{"compound": "Ta3In", "space_group": "Fm-3m", "method": "r2SCAN", "density [g/cm^3]": 14.67, "energy above the convex hull of competing phases [meV per atom]": 164, "cohesive energy per atom [eV/atom]": 6.41, "total DOS at the Fermi energy [per eV per atom]": 0.43}
{"compound": "Ti4Zn2N", "space_group": "Fd-3m", "method": "r2SCAN", "density [g/cm^3]": 5.79, "energy above the convex hull of competing phases [meV per atom]": 83, "cohesive energy per atom [eV/atom]": 4.49, "total DOS at the Fermi energy [per eV per atom]": 0.69}
{"compound": "Ti3Si4", "space_group": "Cmcm", "method": "r2SCAN", "density [g/cm^3]": 4.15, "energy above the convex hull of competing phases [meV per atom]": 105, "cohesive energy per atom [eV/atom]": 5.25, "total DOS at the Fermi energy [per eV per atom]": 0.48}
{"compound": "RaMn2P2", "space_group": "I4/mmm", "method": "r2SCAN", "density [g/cm^3]": 5.94, "energy above the convex hull of competing phases [meV per atom]": -243, "cohesive energy per atom [eV/atom]": 3.94}
{"compound": "As2O3 (diarsenic trioxide)", "space_group": "P2_1", "method": "r2SCAN+rVV10", "density [g/cm^3]": 4.14, "energy above the convex hull of competing phases [meV per atom]": 8, "cohesive energy per atom [eV/atom]": 4.22, "experiment": "As2O3 (arsenolite, Fd-3m): density 3.87 g/cm³ (298 K, X-ray density); As2O3 (phase not stated): cohesive energy 4.16 eV per atom (heats of formation)"}
{"compound": "Sc2CrF9", "space_group": "P-3m1", "method": "r2SCAN", "density [g/cm^3]": 2.81, "energy above the convex hull of competing phases [meV per atom]": 5, "cohesive energy per atom [eV/atom]": 5.49}
{"compound": "Al35SnAs36", "space_group": "P-3m1", "method": "r2SCAN", "density [g/cm^3]": 4.75, "energy above the convex hull of competing phases [meV per atom]": 320, "cohesive energy per atom [eV/atom]": 3.52, "total DOS at the Fermi energy [per eV per atom]": 0.14}
{"compound": "Y5W2O12", "space_group": "C2/m", "method": "r2SCAN+U+rVV10", "density [g/cm^3]": 6.68, "energy above the convex hull of competing phases [meV per atom]": 24}
{"compound": "BSe2 (boron diselenide)", "space_group": "P2_1", "system": "non-spin-polarized", "method": "r2SCAN+rVV10", "density [g/cm^3]": 3.80, "cohesive energy per atom [eV/atom]": 4.06}
{"compound": "NbMo3B4", "space_group": "Amm2", "method": "r2SCAN", "density [g/cm^3]": 8.34, "energy above the convex hull of competing phases [meV per atom]": 7, "cohesive energy per atom [eV/atom]": 6.61, "total DOS at the Fermi energy [per eV per atom]": 0.38}
{"compound": "In24CrSi11S36", "space_group": "P1", "method": "r2SCAN+rVV10", "density [g/cm^3]": 3.96, "energy above the convex hull of competing phases [meV per atom]": 105, "cohesive energy per atom [eV/atom]": 3.78}
{"compound": "ordered GaSe0.75S0.25", "space_group": "Cm", "method": "r2SCAN+rVV10", "density [g/cm^3]": 4.78, "energy above the convex hull of competing phases [meV per atom]": 4, "cohesive energy per atom [eV/atom]": 3.61}
{"compound": "La2Si3O9", "space_group": "P63/m", "method": "r2SCAN", "density [g/cm^3]": 4.16, "energy above the convex hull of competing phases [meV per atom]": 42, "cohesive energy per atom [eV/atom]": 6.72}
{"compound": "Hf3Pd3Al2", "space_group": "P6_3/mcm", "method": "r2SCAN", "density [g/cm^3]": 10.88, "energy above the convex hull of competing phases [meV per atom]": 4, "cohesive energy per atom [eV/atom]": 5.60, "total DOS at the Fermi energy [per eV per atom]": 0.51}
{"compound": "K2GeAs2", "space_group": "Ibam", "method": "r2SCAN", "density [g/cm^3]": 3.23, "energy above the convex hull of competing phases [meV per atom]": -30, "cohesive energy per atom [eV/atom]": 2.78}
{"compound": "Zr3C2", "space_group": "C2/m", "method": "r2SCAN", "density [g/cm^3]": 6.30, "energy above the convex hull of competing phases [meV per atom]": 53, "cohesive energy per atom [eV/atom]": 7.29, "total DOS at the Fermi energy [per eV per atom]": 0.31}